First-principles data

wurtzite GaN in P63mc, Cd on Ga's site next to Mn on Ga's site, charge 0, spin 3/2, about Cs symmetry, nucleus: Mn with 4 N at 1.79 to 1.94 Å, part of the defect and with the most spin by r2SCAN on HSE06 geometries (remark: transition-metal guests' couplings missed their lab check; the orbital term is left out, and may be large) -> isotropic hyperfine constant a of ⁵⁵Mn -65.4 MHz, uniaxial hyperfine parameter b of manganese-55 (defined by A∥ = a + 2b) -39.7 MHz